DFT results

non-crystalline ZrSiO<sub>4</sub>, reaction Si-O + H2O → Si-OH + H-O of one molecule with one Si-O bond, at one 1.64 Å bond between the attacked Si (bonded to 4 O) and the leaving O (bonded to 1 Si and 2 Zr, at 100° and 137° to the bond), selected for its low transition state by rev-vdW-DF2 on r²SCAN+rVV10 geometries (remark: not checked against measurements; a learned potential made the glass; other bonds change too; the search is unsure in glasses with a metal) -> ΔE(free molecule + empty glass → pre-reaction complex) -1.04 eV
SiN:H (Si-rich, amorphous, H content 13 at.%, model Si<sub>52</sub>N<sub>56</sub>H<sub>16</sub>), reaction Si-Si + HF → Si-F + H-Si of one molecule with one Si-Si bond, scission of a representative 2.33 Å Si–Si bond, attacked end attached to 3 N and 1 Si, leaving end to 2 N and 2 Si at 102°, 111° and 134° relative to the scissile bond by r²SCAN+rVV10 (remark: not checked against measurements; the glass is a bond-switching model) -> ΔE(free molecule + empty glass → pre-reaction complex) -0.49 eV
low-k organosilicate glass (SiCOH) with a 2:3 CH3:Si ratio (Si<sub>27</sub>C<sub>18</sub>O<sub>45</sub>H<sub>54</sub> supercell), reaction Si-O + H2O → Si-OH + H-O of one molecule with one Si-O bond, one scissile bond of 1.63 Å selected for a low-lying transition state, with 4 O around the target Si and 2 Si around the leaving O, whose other bond is at 126° to it by r²SCAN on r²SCAN+rVV10 geometries (remark: not checked against measurements; the glass is a bond-switching model) -> ΔE(free molecule + empty glass → pre-reaction complex) -0.32 eV
non-crystalline Si<sub>2</sub>N<sub>2</sub>O, reaction Si-N + HBr → Si-Br + H-N of one molecule with one Si-N bond, for one 1.73 Å bond between the attacked Si (bound to 1 O, 3 N) and the leaving N (bound to 3 Si, at 93° and 156° to the bond), selected for a low-energy transition state by rev-vdW-DF2 on r²SCAN+rVV10 geometries (remark: not checked against measurements; a learned potential made the glass) -> ΔE(free molecule + empty glass → pre-reaction complex) 0.66 eV
non-crystalline SiC hydrogenated to 42 at.% H (cell formula Si<sub>40</sub>C<sub>44</sub>H<sub>60</sub>), reaction Si-CH3 + HCl → Si-Cl + CH4 of one molecule with one Si-CH3 bond, at one 1.89 Å bond picked for a low product, with the attacked Si bonded to 4 C, and the leaving C to 3 H and 1 Si at angles of 104°, 109° and 122° to the bond by PBE0-D3(BJ) on r²SCAN+rVV10 geometries (remark: not checked against measurements; the glass is a bond-switching model) -> ΔE(free molecule + empty glass → pre-reaction complex) -0.35 eV
amorphous Si<sub>36</sub>N<sub>22</sub>C<sub>28</sub>H<sub>54</sub> (SiCN:H, [H] = 39 at.%), reaction Si-N + CH3OH → Si-OCH3 + H-N of one molecule with one Si-N bond, at one 1.77 Å bond chosen for its low-energy transition state, attacked Si coordinated by 2 N and 2 C, leaving N by 1 H and 2 Si at 116° and 118° to that bond by r²SCAN+rVV10 (remark: not checked against measurements; the glass is a bond-switching model) -> ΔE(free molecule + empty glass → pre-reaction complex) -0.58 eV
amorphous SiO2 with one OH group to six Si (modelled as Si36O75H6), reaction Si-OH + NH3 → Si-NH2 + H2O of one molecule with one Si-OH bond, at one 1.61 Å bond picked as typical, with the attacked Si bonded to 4 O, and the leaving O to 1 H and 1 Si at an angle of 119° to the bond by PBE0-D3(BJ) on r²SCAN+rVV10 geometries (remark: not checked against measurements; the glass is a bond-switching model) -> ΔE(free molecule + empty glass → pre-reaction complex) -0.41 eV
non-crystalline ZrO<sub>2</sub>, reaction Zr-O + NH3 → Zr-NH2 + H-O of one molecule with one Zr-O bond, one representative bond, d(Zr–O) = 2.02 Å, forming ∠Zr–O–Zr = 107° and 145°, attacked Zr bound to 7 O, leaving O to 3 Zr by r²SCAN on r²SCAN+rVV10 geometries (remark: not checked against measurements; a learned potential made the glass; other bonds change too; the search is unsure in glasses with a metal) -> ΔE(free molecule + empty glass → pre-reaction complex) 2.20 eV
hydrogenated amorphous carbon with 36 atomic percent hydrogen (simulated as C<sub>96</sub>H<sub>54</sub>), reaction C=C + H2O → C(OH)-CH of one molecule with one C=C bond, at one 1.37 Å bond picked for a low product, with the attacked C bonded to 1 H and 2 C, and the double bond's other C to 3 C at angles of 108° and 127° to the bond by PBE0-D3(BJ) on r²SCAN+rVV10 geometries (remark: not checked against measurements; the glass is a bond-switching model) -> ΔE(free molecule + empty glass → pre-reaction complex) -0.32 eV
amorphous silicon nitride with 20 at.% incorporated H (SiN:H, simulated as Si<sub>44</sub>N<sub>62</sub>H<sub>26</sub>), reaction Si-H + NH3 → Si-NH2 + H2 of one molecule with one Si-H bond, for one typical Si–H bond of length 1.46 Å, with Si bound to 1 H and 3 N and the departing H bound to 1 Si by rev-vdW-DF2 on r²SCAN+rVV10 geometries (remark: not checked against measurements; the glass is a bond-switching model) -> ΔE(free molecule + empty glass → pre-reaction complex) -0.73 eV
amorphous TiO2, reaction Ti-O + NH3 → Ti-NH2 + H-O of one molecule with one Ti-O bond, at one 1.78 Å bond picked for a low transition state, with the attacked Ti bonded to 5 O, and the leaving O to 2 Ti at an angle of 131° to the bond by PBE0-D3(BJ) on r²SCAN+rVV10 geometries (remark: not checked against measurements; a learned potential made the glass; the search is unsure in glasses with a metal) -> ΔE(free molecule + empty glass → pre-reaction complex) -0.58 eV
non-crystalline Nb<sub>2</sub>O<sub>5</sub>, reaction Nb-O + H2O → Nb-OH + H-O of one molecule with one Nb-O bond, one bond chosen as representative, 2 Å long, coordination 6 O at the attacked Nb and 2 Nb at the leaving O, angle at that O 163° by rev-vdW-DF2 on r²SCAN+rVV10 geometries (remark: not checked against measurements; a learned potential made the glass; other bonds change too; the search is unsure in glasses with a metal) -> ΔE(free molecule + empty glass → pre-reaction complex) -0.71 eV
amorphous Si4O5N2, reaction Si-O + H2O → Si-OH + H-O of one molecule with one Si-O bond, at one 1.67 Å bond picked for a low product, with the attacked Si bonded to 3 O and 1 N, and the leaving O to 2 Si at an angle of 91° to the bond by PBE0-D3(BJ) on r²SCAN+rVV10 geometries (remark: not checked against measurements; a learned potential made the glass) -> ΔE(free molecule + empty glass → pre-reaction complex) -0.59 eV
non-crystalline Al<sub>2</sub>O<sub>3</sub>, reaction Al-O + NH3 → Al-NH2 + H-O of one molecule with one Al-O bond, one bond chosen for a low-lying TS, d(Al–O) = 1.83 Å, ∠Al–O–Al = 118° and 148° from this bond, 5 O on the attacked Al, 3 Al on the leaving O by PBE0-D3(BJ) on r²SCAN+rVV10 geometries (remark: not checked against measurements; a learned potential made the glass; other bonds change too; the search is unsure in glasses with a metal; includes a lasting rearrangement of the glass) -> ΔE(free molecule + empty glass → pre-reaction complex) -0.55 eV
PSG with a 1:8 P:Si atomic ratio (modeled as Si<sub>32</sub>P<sub>4</sub>O<sub>74</sub>), reaction P=O + NH3 → P(NH2)-OH of one molecule with one P=O bond, at an individual P=O group chosen for a low-lying transition state, bond distance 1.45 Å, target P bearing 4 O, the group's O linked to 1 P by r²SCAN+rVV10 (remark: not checked against measurements; the glass is a bond-switching model; other bonds change too) -> ΔE(free molecule + empty glass → pre-reaction complex) -0.52 eV
amorphous Si<sub>40</sub>O<sub>40</sub>N<sub>18</sub>C<sub>10</sub>H<sub>14</sub> cell representing SiOCN with 11 at.% H, reaction Si-C + HF → Si-F + H-C of one molecule with one Si-C bond, at one 1.84 Å bond picked for a low transition state, with the attacked Si bonded to 2 O, 1 N and 1 C, and the leaving C to 4 Si at angles of 96°, 103° and 119° to the bond by r²SCAN+rVV10 (remark: not checked against measurements; the glass is a bond-switching model) -> ΔE(free molecule + empty glass → pre-reaction complex) -0.53 eV
amorphous Hf2Si2O5N2, reaction Si-O + HF → Si-F + H-O of one molecule with one Si-O bond, at one 1.68 Å bond picked as typical, with the attacked Si bonded to 2 O and 2 N, and the leaving O to 1 Si and 2 Hf at angles of 92° and 127° to the bond by r²SCAN+rVV10 (remark: not checked against measurements; a learned potential made the glass; the search is unsure in glasses with a metal) -> ΔE(free molecule + empty glass → pre-reaction complex) -0.43 eV
borophosphosilicate glass (BPSG) with 3 B and 2 P atoms per 14 Si atoms (Si<sub>28</sub>B<sub>6</sub>P<sub>4</sub>O<sub>75</sub> cell), reaction P=O + H2O → P(OH)-OH of one molecule with one P=O bond, at one 1.45 Å bond picked as typical, with the attacked P bonded to O at 1.45, O at 1.57, O at 1.57 and O at 1.58 Å, and the double bond's O to P at 1.45 Å, the 2nd of 2 such by PBE0-D3(BJ) on r²SCAN+rVV10 geometries (remark: not checked against measurements; the glass is a bond-switching model) -> ΔE(free molecule + empty glass → pre-reaction complex) -0.71 eV
non-crystalline HfO<sub>2</sub>, reaction Hf-O + H2 → Hf-H + H-O of one molecule with one Hf-O bond, single representative site, r(Hf–O) = 2 Å, 5 O on the attacked Hf, 4 Hf on the leaving O, angles to the bond 102°/108°/123° by r²SCAN+rVV10 (remark: not checked against measurements; a learned potential made the glass; other bonds change too; the search is unsure in glasses with a metal) -> ΔE(free molecule + empty glass → pre-reaction complex) 1.23 eV
glassy SiO<sub>2</sub> of low density, reaction Si-O + HF → Si-F + H-O of one molecule with one Si-O bond, one scissile bond of 1.61 Å selected for a low-lying transition state, with 4 O around the target Si and 2 Si around the leaving O, whose other bond is at 125° to it by r²SCAN+rVV10 (remark: not checked against measurements; the glass is a bond-switching model) -> ΔE(free molecule + empty glass → pre-reaction complex) -0.29 eV
non-crystalline Al<sub>2</sub>SiO<sub>5</sub>, reaction Al-O + H2O → Al-OH + H-O of one molecule with one Al-O bond, one representative bond, d(Al–O) = 1.8 Å, forming ∠Al–O–Al = 123° and 127°, attacked Al bound to 4 O, leaving O to 3 Al by r²SCAN on r²SCAN+rVV10 geometries (remark: not checked against measurements; a learned potential made the glass; other bonds change too; the search is unsure in glasses with a metal) -> ΔE(free molecule + empty glass → pre-reaction complex) 0.91 eV
fluorosilicate glass (SiOF) with 7% F (modelled as Si36F8O68), reaction Si-O + HF → Si-F + H-O of one molecule with one Si-O bond, at one 1.62 Å bond picked as typical, with the attacked Si bonded to 4 O, and the leaving O to 2 Si at an angle of 150° to the bond by r²SCAN+rVV10 (remark: not checked against measurements; the glass is a bond-switching model) -> ΔE(free molecule + empty glass → pre-reaction complex) -0.37 eV
CH<sub>2</sub>-bridged OSG (SiCOH) with CH<sub>2</sub> at 25% of the bridging sites (modeled as Si<sub>32</sub>C<sub>16</sub>O<sub>48</sub>H<sub>32</sub>), reaction Si-O + H2O → Si-OH + H-O of one molecule with one Si-O bond, one bond chosen as representative, 1.63 Å long, coordination 4 O at the attacked Si and 2 Si at the leaving O, angle at that O 144° by rev-vdW-DF2 on r²SCAN+rVV10 geometries (remark: not checked against measurements; the glass is a bond-switching model) -> ΔE(free molecule + empty glass → pre-reaction complex) -0.39 eV
a-Si:H supercell of composition H<sub>12</sub>Si<sub>108</sub> (hydrogen atomic fraction 10%), reaction Si-H + HF → Si-F + H2 of one molecule with one Si-H bond, for a typical Si–H bond of 1.5 Å, d(Si–H) = 1.50 Å and d(Si–Si) = 2.30, 2.30, 2.36 Å at the attacked Si, departing H coordinated to 1 Si by r²SCAN on r²SCAN+rVV10 geometries (remark: not checked against measurements; a learned potential made the glass; some cells of the glass have a lower form) -> ΔE(free molecule + empty glass → pre-reaction complex) -0.27 eV
amorphous Si<sub>28</sub>B<sub>24</sub>N<sub>54</sub>C<sub>8</sub>H<sub>10</sub> cell representing SiBCN with 8 at.% H, reaction Si-N + NH3 → Si-NH2 + H-N of one molecule with one Si-N bond, one typical site: 1.74 Å bond, attacked Si with 4 N neighbors, leaving N with 1 B and 2 Si neighbors, angles to the bond 116° and 121° by PBE0-D3(BJ) on r²SCAN+rVV10 geometries (remark: not checked against measurements; the glass is a bond-switching model; other bonds change too; this glass's gap and easiest reactions may be those of defects) -> ΔE(free molecule + empty glass → pre-reaction complex) 0.17 eV
non-crystalline MgSiO<sub>3</sub>, reaction Si-O + NH3 → Si-NH2 + H-O of one molecule with one Si-O bond, at one 1.65 Å bond between the attacked Si (bonded to 4 O) and the leaving O (bonded to 1 Si and 2 Mg, at 93° and 113° to the bond), selected for its low transition state by rev-vdW-DF2 on r²SCAN+rVV10 geometries (remark: not checked against measurements; a learned potential made the glass; other bonds change too; the search is unsure in glasses with a metal) -> ΔE(free molecule + empty glass → pre-reaction complex) -0.73 eV
non-crystalline CaMgSi<sub>2</sub>O<sub>6</sub>, reaction Si-O + H2O → Si-OH + H-O of one molecule with one Si-O bond, at a 1.68 Å scissile bond chosen as representative, where the attacked silicon has 4 O ligands and the leaving oxygen binds 2 Si and 1 Ca at 89° and 124° to the bond by r²SCAN+rVV10 (remark: not checked against measurements; a learned potential made the glass; other bonds change too; the search is unsure in glasses with a metal; includes a lasting rearrangement of the glass) -> ΔE(free molecule + empty glass → pre-reaction complex) 0.39 eV
amorphous carbon-doped silicon oxide (SiCOH) with a methyl/Si molar ratio of one third (represented by Si<sub>30</sub>C<sub>10</sub>O<sub>55</sub>H<sub>30</sub>), reaction Si-CH3 + H2 → Si-H + CH4 of one molecule with one Si-CH3 bond, one site picked for a low-lying product, d(Si–C) = 1.83 Å, attacked Si bound to 3 O + 1 C, leaving C to 3 H + 1 Si, ∠Si–C–X = 110°, 111°, 112° by rev-vdW-DF2 on r²SCAN+rVV10 geometries (remark: not checked against measurements; the glass is a bond-switching model) -> ΔE(free molecule + empty glass → pre-reaction complex) 0.25 eV
SiCO glass without hydrogen (carbon content 9 at.%, represented by Si<sub>42</sub>C<sub>10</sub>O<sub>64</sub>), reaction Si-O + H2 → Si-H + H-O of one molecule with one Si-O bond, one bond chosen as representative, 1.61 Å long, coordination 4 O at the attacked Si and 2 Si at the leaving O, angle at that O 129° by r²SCAN+rVV10 (remark: not checked against measurements; the glass is a bond-switching model) -> ΔE(free molecule + empty glass → pre-reaction complex) 0.30 eV
non-crystalline HfSiO<sub>4</sub>, reaction Hf-O + H2O → Hf-OH + H-O of one molecule with one Hf-O bond, for cleavage of one typical Hf–O bond of length 1.98 Å, Hf center bound to 6 O, departing O bound to 1 Si and 1 Hf, Hf–O–Si angle 134° by r²SCAN+rVV10 (remark: not checked against measurements; a learned potential made the glass; other bonds change too; the search is unsure in glasses with a metal) -> ΔE(free molecule + empty glass → pre-reaction complex) -1.27 eV
carbon-doped oxide (SiCOH) with one CH3 per Si (amorphous Si<sub>22</sub>C<sub>22</sub>O<sub>33</sub>H<sub>66</sub> model), reaction Si-O + HCl → Si-Cl + H-O of one molecule with one Si-O bond, at one 1.64 Å bond picked for a low transition state, with the attacked Si bonded to O at 1.62, O at 1.64, O at 1.65 and C at 1.84 Å, and the leaving O to 2 Si at an angle of 127° to the bond by PBE0-D3(BJ) on r²SCAN+rVV10 geometries (remark: not checked against measurements; the glass is a bond-switching model) -> ΔE(free molecule + empty glass → pre-reaction complex) -0.48 eV
non-crystalline GeS<sub>2</sub>, reaction Ge-S + H2O → Ge-OH + H-S of one molecule with one Ge-S bond, one bond chosen as representative, 2.26 Å long, coordination 4 S at the attacked Ge and 2 Ge at the leaving S, angle at that S 82° by rev-vdW-DF2 on r²SCAN+rVV10 geometries (remark: not checked against measurements; a learned potential made the glass) -> ΔE(free molecule + empty glass → pre-reaction complex) -0.01 eV